glassy (ZnO)0.634(In2O3)0.093(SnO2)0.142(GeO2)0.131 was studied in r2SCAN with HSE06's shift (remark: a learned potential made the glass), where its refractive index at 633 nm equals 2.011.
Within r2SCAN with HSE06's shift, amorphous In81Ga19 oxide (remark: a learned potential made the glass) is found to have a refractive index at 633 nm of 2.111.